Computed values

DFT (PBEsol) run on Ga2PAs (R-3m, No. 166) finished: calculated Eg^dir = 0.832 eV; vs measured: GaP0.5As0.5 (alloy, F-43m): smallest direct gap = 2.04 eV (polycrystal, 1e+17 carriers per cm³, 300 K, electroreflectance)
DFT (PBEsol) run on TiBiO3 (R-3c, No. 167) finished: volume per atom = 11.9 Å^3/atom
r2SCAN+SOC run on Sc5AsS4 (Immm) finished: DOS near EF (about ±0.2 eV) = 0.460 states/eV per atom
DFT-LDA run on C6H4FNO2 (P1, No. 1), under an applied pressure of 2 GPa finished: electron band mass = 1.84 m0
optB88-vdW run on Rh3IrCaSr (R3m, No. 160) finished: DOS near EF (about ±0.2 eV) = 1.050 states/eV per atom
PET-MAD-S 1.6 (machine-learned potential) run on δ-titanium hydride (Fm-3m, No. 225), -1% [110] uniaxial strain finished: lowest q = 0 optical phonon frequency ν_opt (minus sign if imaginary) = 1144 cm^-1
HSE06 hybrid DFT run on BeMgGe2P4 (I-4, No. 82) finished: volume per atom = 19.6 Å^3/atom
DFT (PBEsol) run on SiGeO4 (P21, No. 4) finished: calculated Eg^dir = 3.802 eV
DFT (PBEsol) run on AgIrHf (Cmcm, No. 63), at the lattice parameters of HfIrCu finished: calculated band-gap energy = 0.00 eV
vdW-DF3-opt1 run on BiScO4 (Cmmm, No. 65) finished: lowest q = 0 optical phonon frequency ν_opt (minus sign if imaginary) = 75.61 cm^-1
r2SCAN meta-GGA run on CoRuZr4 (I422, No. 97) finished: mass per unit volume = 7.505 g cm⁻³, mean NN distance = 2.746 Å, unit-cell parameter a = 6.355 Å, lattice parameter c = 5.752 Å, average distance from the Ru site to its 10 nearest neighbors = 2.772 Å
rVV10 run on CH3F2NOS (P-1, No. 2), under an applied pressure of 2 GPa (remark: doubtful: two programs disagree under rVV10) finished: harmonic mean of the directional hole effective masses = 4.770 m0
r2SCAN meta-GGA run on Pb5SnSeTe5 (Pm, No. 6) (remark: doubtful) finished: electron band mass = 0.19 m0
r2SCAN+rVV10 run on Mo4TiSSe9 (P3m1) finished: lowest q = 0 optical phonon frequency ν_opt (minus sign if imaginary) = 14.69 cm^-1
MACE-MPA-0 (machine-learned potential) run on Sn4Ir2Mn (R-3m, No. 166) (remark: not the ground state; without LO-TO splitting) finished: highest Γ-point phonon frequency = 159 cm^-1
DFT (PBEsol) run on SrSbAsO6 (P-31m, No. 162) finished: K0 = 107 GPa
PET-OMat-S+D3(BJ) (machine-learned potential) run on RuNbLiSi (F-43m, No. 216) finished: aggregate compressional wave velocity VP = 6.802 km s⁻¹, transverse elastic wave velocity in the polycrystal = 3.812 km s⁻¹, θD from elastic constants = 532.5 K
HSE06 hybrid DFT run on Pb2Zn2KRb3 (Pm, No. 6) finished: calculated band-gap energy = 0.60 eV
DFT (PBEsol) run on AgLiKF6 (P-31c, No. 163) finished: formation energy = -1.81 eV per atom
PET-OMat-S (machine-learned potential) run on Pd2RhFe (P4/mmm, No. 123) finished: K0 = 145 GPa
r2SCAN meta-GGA run on Mo2V3 (R-3m, No. 166) finished: DOS near EF (about ±0.2 eV) = 0.821 states/eV per atom
r2SCAN meta-GGA run on CsKZn2As2 (P-3m1) (remark: without LO-TO splitting) finished: highest Γ-point phonon frequency = 238 cm^-1
PBEsol+U run on Pd2EuSi2 (P4/nmm, No. 129) finished: DOS near EF (about ±0.2 eV) = 0.496 states/eV per atom, spin polarization ratio near the Fermi energy = 4.90 %, largest on-site spin moment = 6.683 μB
DFT (PBEsol) run on CoReGe (P-62m, No. 189) finished: elastic modulus C13 = 186.2 GPa, elastic modulus C33 = 413.1 GPa, elastic modulus C44 = 118.9 GPa, largest on-site spin moment = 0.393 μB, Voigt-Reuss-Hill Poisson ratio ν_VRH = 0.310, aggregate compressional wave velocity VP = 5.530 km s⁻¹